Calculated properties

| Crystal | Case | Theory | Remark | Result |
|---|---|---|---|---|
| Gd-substituted wurtzite GaN (33.3% cation-site substitution) | (0001) epitaxial film, -3% biaxial strain, alloy modeled by one Ga₃₂Gd₁₆N₄₈ SQS, polarization reversal of 48 formula units along the lowest path found without constraints | r2SCAN+rVV10 | 4f levels left out | volume per cation site at the transition state 27.05 Å³; c/a ratio in the transition-state geometry 1.735; computed band gap (at the transition state) 2.09 eV |
| cubic rocksalt (B1) Zn₀.₆₇Mg₀.₃₃O with 8.33% calcium substitution on the cation sublattice | fully relaxed, single Zn₂₈Mg₁₆Ca₄O₄₈ SQS | r2SCAN+rVV10 | - | volume per cation site 19.64 Å³ |
| o-ZrO₂ (Pca2₁, polar) with 1.56% of O sites vacant and uncompensated | (001) film, +2% biaxial strain, Zr₃₂O₆₃ supercell, uniform polarization reversal via the tetragonal phase | r2SCAN+rVV10 | - | volume per cation site at the transition state 34.96 Å³; computed band gap (at the transition state) 1.62 eV |
| polar orthorhombic (Pca21) ZrO2 with In on 6.25% of the cation sites and compensating vacancies on 1.56% of the O sites | (001) film at 0% biaxial strain, one quasi-random Zr30In2O63 cell, uniform polarization reversal through the tetragonal structure | r2SCAN+rVV10 | - | volume per cation site at the transition state 34.09 Å³; computed band gap (at the transition state) 3.92 eV |
| wurtzite GaN co-doped with Mg (16.7% of cation sites) and Ti (16.7% of cation sites) | (0001) epitaxial film, -2% biaxial strain, alloy modeled by one Ga₃₂Mg₈Ti₈N₄₈ SQS, polarization reversal of 48 formula units along the lowest path found without constraints | r2SCAN+rVV10 | - | volume per cation site at the transition state 23.25 Å³; c/a ratio in the transition-state geometry 1.695; computed band gap (at the transition state) 1.93 eV |
| AlN in the NaCl (B1) structure containing 12.5% lithium and 12.5% phosphorus on the metal sites | fully relaxed, single Al₃₆Li₆P₆N₄₈ SQS | r2SCAN+rVV10 | - | volume per cation site 16.38 Å³ |
| zinc-blende Al₀.₇₅Sc₀.₂₅N co-doped with 2.08% Be on the cation sublattice and 2.08% O on the anion sublattice | fully relaxed, single Al₃₅Sc₁₂BeN₄₇O SQS | r2SCAN+rVV10 | - | volume per cation site 22.53 Å³ |
| wurtzite ZnO with Li on 8.33% of the cation sites and Y on 8.33% of the cation sites | stress-free, one quasi-random Zn40Li4Y4O48 cell | r2SCAN+rVV10 | - | volume per cation site 23.97 Å³; lattice constant ratio (c/a) 1.567; mean internal coordinate u 0.3903 |